At the DFT-r2SCAN level, gallium dissolved at low concentration in B2 RhY shows a solution energy of Ga on the Y site of -0.39 eV, an enthalpy of solution of Ga substituting for Y at the solubility limit of 0.97 eV, a Ga_Y defect relaxation volume ΔV_rel of -13.9 Å³ and a solute–vacancy binding energy of Ga substituting for Y of 0.17 eV.